DFT results

hybrid DFT (HSE06) predicts that Ge_{As} (site 4 of 4) in In2GaPAs2 (space group Pm) (1 in 8) has an energy of substitution of 1.57 eV. DFT (r2SCAN) gives Ca_{Mg} in Mg2NiCu3 (space group R-3m) (1 in 8) an energy of substitution of 0.02 eV. BLYP predicts that KNa2LaCl6 (space group R3) has a theoretical largest gap near EF of 4.379 eV and a theoretical gap between the highest occupied and lowest unoccupied levels of 4.379 eV. PET-OMat-S (machine-learned potential) predicts that Sc3Ga (space group P63/mmc) has a V/N of 21.3 Å^3/atom. HSE06+D3(BJ) gives Mg_{Te} in hexagonal GaTe (1 in 16) a theoretical gap between the highest occupied and lowest unoccupied levels of 0.000 eV. hybrid DFT (HSE06) gives Va_{Rh}^× (next to 2 Al and 10 Rh) in Rh7Al (space group Fm-3m) (32-atom cell) a N(E) within ~0.4 eV of EF of 0.661 states/eV per atom. DFT (r2SCAN) gives the (100) surface of WP2 (space group Cmc21) (7.9 Å film) a mean nearest-neighbor separation of 2.266 Å, a vertical distance between the film's topmost and bottommost nuclei of 6.575 Å and a minimum nearest-neighbour distance of 2.163 Å. hybrid DFT (HSE06) gives Cs4K3RbHg4Te4 (space group P222) an average distance from K to its 8 nearest neighbors of 3.748 Å. DFT (r2SCAN) predicts that a slab cut parallel to the (10-10) plane of LuAgSn (about 8 Å thick) has a N(E) within ~0.2 eV of EF of 0.602 states/eV per atom. hybrid DFT (HSE06) predicts that the (110) surface of V2MoMn (space group Fm-3m) (10.4 Å film) has a theoretical band gap of 0.00 eV. BEEF-vdW predicts that SrCaNi4Sn2 (space group P-6m2) has a N(E) within ~0.4 eV of EF of 0.658 states/eV per atom. hybrid DFT (HSE06) predicts that Zr_{Y} in Y2Au3Ga4Al (space group C222) (1 in 6) (remark: doubtful: it includes the strain energy of another functional's geometry) has an energy of substitution of 1.33 eV. hybrid DFT (HSE06) predicts that MgSe (space group Pmmn) has a length of lattice vector a of 4.227 Å, a b lattice parameter of 12.99 Å and a cell length c of 6.210 Å. hybrid DFT (HSE06) gives the TiRhPtAu(100) surface (space group I-4m2) (5.9 Å film) a N(E) within ~0.2 eV of EF of 0.619 states/eV per atom. DFT (r2SCAN) gives the Cr2TaNbC4(11-20) surface (space group R-3m) (6.1 Å film) a WF of 4.18 eV. hybrid DFT (HSE06) gives Li_{i}^× in Li3SbNi2O6 (space group C2/m) (36-atom cell, from the pure elements) (remark: doubtful: it includes the strain energy of another functional's geometry) a defect formation energy of 1.07 eV. r²SCAN+rVV10 predicts that the Pd5NiGeSi2(010) surface (space group Amm2) (16.9 Å film) has a WF of 4.74 eV. vdW-DF-cx predicts that the (110) surface of V5W4Cr (space group P4/mmm) (8.5 Å film) has a N(E) within ~0.2 eV of EF of 0.959 states/eV per atom. r²SCAN+D4 predicts that the CaZnAl(100) surface (space group Imm2) (4.5 Å film) has a specific surface energy of 1.08 J/m². MACE-MPA-0+D3(BJ) (machine-learned potential) predicts that Sc8Se6Te3S3 (space group P2/m) has a V/N of 24.0 Å^3/atom. PET-OMat-S (machine-learned potential) predicts that CoCu2Al (space group R3m) has a V/N of 12.3 Å^3/atom. TPSS gives Pt4BiSb3As4 (space group R3) (remark: doubtful: it includes the strain energy of another functional's geometry) a formation enthalpy of -0.40 eV/atom. SevenNet-0 (machine-learned potential) predicts that Ga5PAs3Sb (space group Imm2) (remark: without LO-TO splitting) has a highest phonon wavenumber at q = 0 (without LO–TO splitting) of 310 cm⁻¹. hybrid DFT (HSE06) predicts that the CaNbRh2(110) surface (space group P4/mmm) (4.4 Å film) has a WF of 3.47 eV.